DFT results

Calculations on Ti$_{4}$Mo$_{5}$ in #139 with r²SCAN yield a crystallographic density D$_{x}$ of 7.725 g/cm³, an average nearest-neighbor distance of 2.687 Å, a lattice parameter a of 9.562 Å, a unit-cell parameter c of 3.156 Å and an average nearest-neighbor distance around Ti (CN = 14) of 2.965 Å.